Computed values

* SrPb$_2$O$_2$F$_2$ in C2/m: DFT-HSE06 calculated band gap 3.39 eV
* ordered In$_{0.5}$Ga$_{0.5}$YN$_2$ in R3m, +3.6% axial strain in the [11$\bar{2}$0] direction: DFT-PBEsol lowest q = 0 optical phonon frequency ν$_{opt}$ (minus sign if imaginary) 34.21 cm^-1
* Ca$_2$NiPt$_3$ in R$\bar{3}$m: HISS lowest q = 0 optical phonon frequency ν$_{opt}$ (minus sign if imaginary) 74.81 cm^-1
* ordered Na$_{0.5}$Li$_{0.5}$BeP in P$\bar{3}$m1: MACE-MPA-0 (machine-learned potential) elastic constant C$_{44}$ 24.25 GPa, ν$_{VRH}$ 0.226, aggregate compressional wave velocity V$_P$ 7.596 km s⁻¹, polycrystalline shear wave velocity 4.519 km s⁻¹, Debye temperature Θ$_D$ from the average sound velocity 596.8 K